Simulation summary

Q: What does r²SCAN + Boltzmann transport with a constant relaxation time give for γ-MgAgSb (r2SCAN lattice parameters and atomic positions) (remark: this method missed its lab check on Hall coefficients for a constant mean free path; without dispersion, so weakly bound layers or chains may lie too far apart; the mean Hall coefficient's sign depends on the scattering that is assumed)?
A: The low-field ordinary Hall constant at 295 K (positive if hole-like) is -1.55 ×10⁻¹⁰ m³/C.